LDA run on ZrIr2Zn (P4/mmm) finished: density of states N(E) averaged over approximately E_F ± 0.2 eV = 0.220 states/eV per atom
PBEsol run on monoclinic Cr₂GaC (C2/m) (remark: doubtful: it relaxed to a cell whose proportions differ from the given one's by over 8%) finished: density of states N(E) averaged over approximately E_F ± 0.2 eV = 0.819 states/eV per atom, average Fermi velocity = 2.371 10⁵ m/s, spin polarisation of the electronic states near the Fermi level = -14.69 %, modulus of rigidity (Hill average) = 75.80 GPa, isotropic Young's modulus in the Voigt–Reuss–Hill (VRH) scheme = 200.2 GPa, single-crystal elastic constant C11 = 314.9 GPa
v2-sregTM run on Ir3Li (P4/mmm), on the lattice of Ir3Zn (remark: doubtful) finished: density of states N(E) averaged over approximately E_F ± 0.2 eV = 0.702 states/eV per atom
r2SCAN+rVV10 run on TiCoAl (I4mm), -0.5% uniaxial strain along [001] finished: density of states N(E) averaged over approximately E_F ± 0.2 eV = 0.919 states/eV per atom, average Fermi velocity = 2.209 10⁵ m/s, directionally averaged bare plasma frequency = 3.388 eV, Drude ħω_p (ab-plane component) = 3.293 eV, c-axis Drude plasma frequency = 3.570 eV, direction-averaged ρλ = 12.87 10⁻¹⁶ Ω m²
optPBE-vdW run on RbNaHgF6 (P312) (remark: doubtful: a missing or small moment may come from starting with too little spin, or none) finished: density of states N(E) averaged over approximately E_F ± 0.2 eV = 1.218 states/eV per atom
BLYP run on orthorhombic La₂PtAuZn₄ (Amm2) finished: density of states N(E) averaged over approximately E_F ± 0.2 eV = 0.640 states/eV per atom
optB88-vdW run on tetragonal HfTi₂In (P4/mmm) finished: density of states N(E) averaged over approximately E_F ± 0.2 eV = 1.031 states/eV per atom
HSE06 run on Pt2Mo-type MoNi₂, -4.5% equibiaxial strain in (001) finished: density of states N(E) averaged over approximately E_F ± 0.2 eV = 0.386 states/eV per atom, average Fermi velocity = 6.174 10⁵ m/s, strain energy per atom = 78.50 meV/atom, mean in-plane stress (negative in compression) = -23.74 GPa
PBEsol run on rhombohedral Hf₂V₃Pt (R3̄m), [0001] axis strained by +1.5%, remaining dimensions unchanged finished: density of states N(E) averaged over approximately E_F ± 0.2 eV = 0.801 states/eV per atom, strain energy per atom = 3.498 meV/atom, uniaxial stress (tension positive) = 4.745 GPa
WC run on monoclinic FeNi₂S₄ (C2/m), in the unit cell of FeNi₂Se₄ finished: density of states N(E) averaged over approximately E_F ± 0.2 eV = 0.684 states/eV per atom, spin polarisation of the electronic states near the Fermi level = -37.29 %, maximum site-projected spin moment = 3.158 μ_B
HISS run on orthorhombic CaAg₂ (Imma) finished: density of states N(E) averaged over approximately E_F ± 0.2 eV = 0.318 states/eV per atom
WC run on rhombohedral LaAuCuGa (R3m) finished: density of states N(E) averaged over approximately E_F ± 0.2 eV = 0.716 states/eV per atom, average Fermi velocity = 3.879 10⁵ m/s
SCAN+rVV10 run on Ni2CuSn (I4/mmm), -2% biaxial strain in the (001) plane finished: density of states N(E) averaged over approximately E_F ± 0.2 eV = 0.421 states/eV per atom, average Fermi velocity = 6.176 10⁵ m/s, strain energy per atom = 7.031 meV/atom, mean in-plane stress (negative in compression) = -3.864 GPa
rMS-RPBEl run on A15 V₃Si, +0.8% [111] uniaxial strain finished: density of states N(E) averaged over approximately E_F ± 0.2 eV = 1.444 states/eV per atom, strain energy per atom = -0.729 meV/atom, uniaxial stress (tension positive) = -0.270 GPa
r2SCAN+rVV10 run on trigonal LaYPd₂Ga₂ (P3̄m1) finished: density of states N(E) averaged over approximately E_F ± 0.2 eV = 0.743 states/eV per atom
PBEsol run on hexagonal ZrZnSn (P6₃/mmc) finished: density of states N(E) averaged over approximately E_F ± 0.2 eV = 0.796 states/eV per atom, directionally averaged bare plasma frequency = 4.233 eV, Drude ħω_p (ab-plane component) = 3.702 eV, c-axis Drude plasma frequency = 5.134 eV, direction-averaged ρλ = 11.50 10⁻¹⁶ Ω m², (ρλ)_ab = 15.31 10⁻¹⁶ Ω m²